{"formula": "tetragonal Ti₄VN₄(001) surface", "sg": "I4/m, No. 87", "case": "4.2 Å film", "xc": "r2SCAN+D3(BJ)", "density of states N(E) averaged over approximately E_F ± 0.2 eV [states/eV per atom]": 0.641}
{"formula": "tetragonal La₂AgGa₂(100) surface", "sg": "P4/mbm, No. 127", "case": "7.1 Å film", "xc": "DFT (r2SCAN)", "density of states N(E) averaged over approximately E_F ± 0.2 eV [states/eV per atom]": 1.065}
{"formula": "TiPSe", "case": "(001) film, about 12 Å thick (on the ordered crystal's own axes)", "xc": "hybrid DFT (HSE06)", "density of states N(E) averaged over approximately E_F ± 0.2 eV [states/eV per atom]": 0.293}
{"formula": "monoclinic Pt₂Pd₅(001) surface", "sg": "C2/m, No. 12", "case": "6.1 Å film", "xc": "DFT (r2SCAN)", "density of states N(E) averaged over approximately E_F ± 0.2 eV [states/eV per atom]": 1.634}